Computed values

formula	system	method	remark	result
surface reaction (CH₃)₂NNH₂* → CH₃N(CH₂)NH₂* + H* over Ru(0001) at a chd coverage of 1.9 per nm²	1.59 nm² cell, chd: 1,3-cyclohexadiene	optB88-vdW//rev-vdW-DF2	the same calculation in rev-vdW-DF2 missed its lab check on clean surfaces' barriers; the clean surface's cell may differ in width	transition-state destabilization relative to the clean surface, both energies referenced to the gas (positive = less stable) 0.40 eV
cubic yttrium oxide	aluminum on the yttrium site (AlY), Y site with O coordination number 6 and average bond distance 2.28 Å, supercell moment 2 μB for charge +2, 1 μB for charge +1	hybrid DFT (HSE06)	from an extrapolated curve; such values missed their lab check	relaxation energy in charge state +2, from the equilibrium geometry of charge state +1 1.08 eV; Huang–Rhys factor in charge state +2, starting from the geometry of charge state +1 28
IrCl adsorbed on Ir(111) precovered with 3.9 N per nm²	1.03 nm² cell	RPBE//rev-vdW-DF2	the same calculation in rev-vdW-DF2 missed its lab check on clean surfaces	formation energy (reference species: Ir(s), HCl(g), H₂(g)) 0.65 eV; ΔE_ads relative to the clean surface (positive = weaker adsorption) 0.55 eV
GaN (gallium nitride)	complex formed by germanium on the gallium site and fluorine on the nitrogen site (GeGa–FN), net magnetization 0 μB (q = +3), 1 μB (q = +2)	DFT (r2SCAN)	one charge is never the lowest (negative U); the pair isn't bound at some charges; this method missed its lab check	transition level ε(+3/+2) measured from the VBM 0.87 eV; transition level ε(+3/+2) measured down from the CBM 1.50 eV